Computed values

Q: What does TASK give for YBiO2S (P3m1, #156)?
A: The CBM effective mass is 0.63 m0.

Task: estimate the BEEF-vdW result for LuScSi2O7 (C2, #5).
Answer: CBM effective mass 2.69 m0

Task: estimate the r²SCAN result for Cs2SeSO5 (P1, #1) (remark: doubtful).
Answer: CBM effective mass 3.11 m0

Q: What does r²SCAN give for In2Ga2Al3P7 (R3m, #160)?
A: The CBM effective mass is 0.39 m0.

Task: estimate the r²SCAN result for Ba2AgO2I (R-3m, #166).
Answer: CBM effective mass 0.88 m0

Q: What does HSE06 give for Mg2Pb5S4Se3 (R3m, #160)?
A: The CBM effective mass is 0.28 m0.

Q: What does PBEsol give for ScAl4Sb2P3 (P1, #1)?
A: The CBM effective mass is 0.54 m0.

Task: estimate the WC result for ZnCd3In2P2N8 (P1).
Answer: CBM effective mass 0.21 m0